Simulation summary

crystal	case	functional	remark	net Rh growth per cycle (400 °C) [atoms/nm²]
Rh(111) surface under thermal ALD of Rh with [RhCl(PF3)2]2 and SiH4 supplied in turn	doses: 10 Pa for 2 s then 100 Pa for 10 s, with 5 s purges	a mean-field microkinetic model on r2SCAN+rVV10//rev-vdW-DF2 (worse than guessing on published processes)	this model missed its lab check; some by-products' volatility is assumed; the slab's lower magnetic state isn't used; unlimited, CVD-like growth from an endless supply of gas, with solid Rh2P favoured	35